DFT results

With ωB97X-D3(BJ), we obtain for the entrance-channel complex for gas-phase formation of Mo(SiBrCl$_{2}$)Br$_{3}$ from MoBr$_{4}$ and SiCl$_{2}$ by insertion (triplet electronic state) a r(Mo–Br) of the scissile bond of 2.46 Å, a Mo-Br Mayer bond order (bond broken by the reaction) of 0.85, a d(Mo–Si) for the bond formed by the reaction of 3.46 Å, a molybdenum-silicon bond order from Mayer analysis for the bond that the reaction forms of 0.03, a d(Si–Br) for the bond formed by the reaction of 2.62 Å and a silicon-bromine bond order from Mayer analysis for the bond that the reaction forms of 0.49.

Calculations on the gas-phase reaction MoBr$_{4}$ + CH$_{3}$OH → Mo(CH$_{3}$O)Br$_{3}$ + HBr with ωB97X-D3(BJ) yield an internuclear separation of the reacting Mo–Br bond in the first reactant of 2.36 Å, a Mayer bond index for the Mo-Br bond that reacts in the first reactant of 1.17, a Hirshfeld atomic charge on molybdenum in reactant 1 of 0.49 e, a length of the reacting H–O bond in the second reactant of 0.96 Å and a MBO of the reacting H–O bond in reactant 2 of 0.98.

Calculations on the reaction of MoO$_{2}$Br$_{2}$ with Si$_{2}$Cl$_{6}$ to form MoO$_{2}$(SiCl$_{3}$)Br and SiBrCl$_{3}$ in the gas phase with ωB97X-D3(BJ) yield an internuclear separation of the reacting Mo–Br bond in the first reactant of 2.38 Å, a Mayer bond index for the Mo-Br bond that reacts in the first reactant of 1.03, a Hirshfeld atomic charge on molybdenum in reactant 1 of 0.83 e, a reacting Si–Si bond distance in reactant 2 of 2.31 Å, a Mayer bond order of the reacting Si–Si bond in the second reactant of 0.90 and a partial atomic charge (Hirshfeld) on the reacting silicon of the second reactant of 0.24 e.